1. UBiTe (P4/nmm), neutral V_Bi, periodic cell with 24 atoms: DFT (r2SCAN) electronic DOS in a window of about ±0.4 eV centered on the Fermi energy 0.886 states/eV per atom, spin polarization P close to the Fermi level 79.95 %, M_tot per cell 22.02 Bohr magnetons, maximum atom-resolved spin moment 2.667 Bohr magnetons
2. Nb3B2 (P4/mbm), Pb_Nb (12-fold site), doped with 8.33% lead: DFT (r2SCAN) electronic DOS in a window of about ±0.4 eV centered on the Fermi energy 0.358 states/eV per atom
3. TaNiP (Pnma): DFT-PBEsol electronic DOS in a window of about ±0.4 eV centered on the Fermi energy 0.348 states/eV per atom
4. Zr5Sn3C (P63/mcm), In_Sn, site fraction 1/12: DFT-PBEsol electronic DOS in a window of about ±0.4 eV centered on the Fermi energy 0.570 states/eV per atom